We ran SevenNet-0 (machine-learned potential) on SrMgO₂ (P3₁21) and found that its GH is 36.85 GPa, its E_VRH is 96.23 GPa, its C11 is 138.0 GPa, its C12 is 68.11 GPa, its C13 is 51.79 GPa and its C33 is 126.7 GPa.